Q: What does r2SCAN+SOC give for LaAlO3 (Cmcm)?
A: The spin-orbit-induced spin splitting in the valence band is 0.00 meV, the α (VB spin splitting) is 0.00 eV Å, the spin splitting ΔCB is 0.00 meV and the SOC-induced spin-splitting parameter α (conduction band) is 0.00 eV Å.